DFT results

CsCaSbCl<sub>6</sub> (P312), (0001) in-plane biaxial strain of +1% by PBEsol → median energy of the optical transitions 7.112 eV, energy relative to the unstrained cell 0.434 meV/atom, mean in-plane stress, positive in tension 0.255 GPa
cubic perovskite CsCdF3 (Pm-3m) by MS-B86bl → median energy of the optical transitions 13.48 eV